When Cd₃MgS₂Se₂ (C2/m) is calculated with DFT-PBEsol, the cell volume per atom is 20.6 Å3/atom. When ZrTaNb₆ intermetallic (Amm2) is calculated with DFT-r2SCAN, the cell volume per atom is 18.6 Å3/atom. When Pb2SnS3 (Immm) is calculated with DFT-r2SCAN, the cell volume per atom is 26.0 Å3/atom. When W₄Ru₆NiPt intermetallic (P1) is calculated with DFT-PBEsol, the cell volume per atom is 14.1 Å3/atom. When Hf4O3N2 (C2/m) is calculated with DFT-PBEsol, the cell volume per atom is 11.9 Å3/atom. When Na₆AsPS₈ (Pm) is calculated with DFT-r2SCAN, the cell volume per atom is 26.2 Å3/atom. We ran DFT-HSE06 on TaMoRuPt (Pmmm) and found that its cell volume per atom is 15.2 Å3/atom. When Ni₂Rh₂Pd intermetallic (Immm) is calculated with DFT-PBEsol, the cell volume per atom is 12.6 Å3/atom.